Simulation summary

At the HSE06 hybrid DFT level, a substitutional La impurity at the Mo site (La_Mo) in A15 trimolybdenum silicide (space group Pm-3n, cubic) (1 in 24) (remark: doubtful: it includes the strain energy of another functional's geometry) shows a substitution energy E_sub of 4.08 eV.
According to HSE06 hybrid DFT, a substitutional Fe impurity at the Zn site (Fe_Zn) in wurtzite zinc telluride (1 in 18) (remark: doubtful: it includes the strain energy of another functional's geometry) has a substitution energy E_sub of 0.91 eV.